Simulation summary

With r2SCAN+D4, we obtain for AsO2Cl3 (P-1, No. 2) a magnetic moment of 0.00 μ_B/atom. With r2SCAN meta-GGA, we obtain for OsCr2KO6 (C2221, No. 20) (remark: the magnetic order is undecided) a magnetic moment of 0.30 μ_B/atom.